When rock-salt lanthanum arsenide is calculated with DFT-PBE, the polycrystalline P-wave velocity is 4.539 km/s, the polycrystalline transverse sound velocity is 2.657 km/s and the ΘD (elastic) is 282.7 K.